First-principles data

At the r2SCAN0 level, alpha-PbO2-type silicon dioxide shows a formation energy of -2.90 eV per atom. As measured, SiO2 (phase not stated) has a formation enthalpy of -910.9 kJ/mol (298 K).

According to r2SCAN+rVV10, SnGeF8 in Amm2, orthorhombic has a density of 4.50 g/cm³ and a cohesive energy of 4.05 eV/atom.